DFT results

With r2SCAN, we obtain for tetragonal Mn2HgCd in #139 a V/N of 18.0 Å^3/atom.
With r2SCAN, we obtain for Zr2(CN2)N2 in P21/c a net spin moment of 0.00 μB/atom.
Calculations on monoclinic YMg3AsP2 in #11 with r²SCAN+rVV10 yield a density of 3.36 g/cm^3, an energy relative to competing phases of 57 meV per atom and an E_coh of 3.90 eV per atom.
Calculations on V2Se3 in R-3c with r²SCAN+rVV10 yield a V/N of 19.8 Å^3/atom.
Calculations on NiIn2O4 in Imma with r²SCAN+U yield a B_0 of 168 GPa.
With r2SCAN, we obtain for Li4MgFe4Co2SiAs5 in Cmm2 a net spin moment of 0.00 μB/atom.
With r2SCAN, we obtain for Co5Ge in C2/m a calculated bandgap of 0.00 eV.
With r²SCAN+rVV10, we obtain for NbV2Se3 in Cmcm a maximum magnetic moment on an individual atom of 2.34 μ_B, a saturation magnetisation μ_0M_s of 0.00 T and an energy of the lowest non-ferromagnetic order relative to the ferromagnetic state of -177.6 meV per magnetic atom.
With r²SCAN+rVV10, we obtain for cubic RuTeS in #198 a V/N of 18.3 Å^3/atom.
Calculations on Au2HfO5 in P1 with r2SCAN yield an E_f of -1.45 eV per atom.
With r2SCAN, we obtain for VPd6Ga in P4/mmm a V/N of 14.6 Å^3/atom.
With r²SCAN+rVV10, we obtain for triclinic LaYNi2Te5 in #1 a net spin moment of 0.02 μB/atom.
With r2SCAN, we obtain for rhombohedral NaPmO2 in #166 an E_f of -2.87 eV per atom.
Calculations on monoclinic CoInO2(TeO3) in #14 with r²SCAN+U+rVV10 yield a net spin moment of 0.00 μB/atom.
Calculations on monoclinic Ni2Ge3O6(CO3)2 in #12 with HSE06 yield a mean AM spin splitting at the HSE06 level of 0.068 eV.
With HSE06, we obtain for orthorhombic CmSBr in #59 a calculated bandgap of 3.59 eV.